the bismuth niobium iodide BiNbI₈ (C2/m, no. 12) was studied in LDA (remark: doubtful: it includes the strain energy of another functional's geometry), where its ΔHf equals -0.8 eV/atom.
the Ti-Au-In compound Ti₂Au₃In₃ (Amm2, no. 38) (under 3 GPa pressure) was studied in MACE-MPA-0 (machine-learned potential), where its cell volume per atom equals 18 Å^3/atom.